With r2SCAN meta-GGA, we obtain for an O atom (bonded to 2 In and 1 Ga; 2.20 Å from the defect) at interstitial H (charge +1; as a hydroxyl; nearest metals Ga at 2.6 Å, Zn at 2.7 Å, In at 2.7 Å, In at 3.0 Å and In at 3.0 Å) in InGaZnO4 (amorphous, quench rate = 270 K/ps) (remark: not checked against measurements; a learned potential made the glass; includes a lasting rearrangement of the glass; without the cell's charged background, about 0.2 eV higher per unit of positive charge; with the core hole its sign may differ) an initial-state ΔBE(O 1s) vs. the O mean in the defect-free film of 0.17 eV and an O 1s binding energy shift without final-state effects, relative to the same atom in the absence of the defect of -0.31 eV.